First-principles data

## CsK2Br3 in P-3m1, Cl substituting for Br (next to 6 K), 1 in 12
HSE06 results
lattice constant a: 4.841 Å
c-axis lattice parameter: 11.96 Å
average of the 6 shortest interatomic distances from the doping site: 3.294 Å
per-atom volume change ΔV/V0: -1.117 %

## PdNi4 in I4/m, No. 87
r2SCAN results
lattice constant a: 5.667 Å
c-axis lattice parameter: 3.581 Å
mass per unit volume: 9.852 g/cm³
average nearest-neighbor distance: 2.462 Å
minimum distance between any two atoms: 2.441 Å